First-principles data

r2SCAN+DMFT at 600 K, paramagnetic run on Tl3PbNi4O14 (Pmma) finished: largest single-axis instantaneous local moment from dynamical mean-field theory = 1.30 μB, largest long-lived local moment along one axis in paramagnetic DMFT = 0.63 μB, DMFT-calculated electronic gap of the paramagnet = 0.0 eV
r2SCAN+DMFT at 600 K, paramagnetic run on BeMn2F6 (C2/c) finished: largest single-axis instantaneous local moment from dynamical mean-field theory = 4.94 μB, largest long-lived local moment along one axis in paramagnetic DMFT = 4.94 μB, paramagnetic DFT+DMFT gap = 6.8 eV